{"formula": "F-43m BP containing 6.7×10²⁰ cm⁻³ of Ge_P defects (1.56% of P sites)", "case": "periodically repeated neutral dopants, lattice constants fixed at the undoped r2SCAN values, no SOC", "xc": "LAK on r²SCAN geometries", "remark": "not checked against measurements", "shift on doping of the lowest level into which the valence band edge splits [eV]": -0.647, "spectral weight of the lowest level into which the valence band edge splits [%]": 10, "shift on doping of the second-lowest level into which the valence band edge splits [eV]": 0.144, "spectral weight of the second-lowest level into which the valence band edge splits [%]": 89}
{"formula": "the reaction SiH4* → SiH3* + H* on Si-terminated tetragonal WSi2(112) precovered with 14.5 O per nm²", "case": "1.24 nm² cell", "xc": "r²SCAN+rVV10//rev-vdW-DF2", "remark": "the same calculation in rev-vdW-DF2 missed its lab check on clean surfaces' barriers; the surface itself rearranges; the layer has a lower arrangement that the search missed; the barrier may be too high, as the path starts above the reactants' lowest state; the layer rearranges into a higher form than its reference, and a lower one may exist; may include a further rebuilding of the surface", "activation barrier from the adsorbed reactant [eV]": 2.26}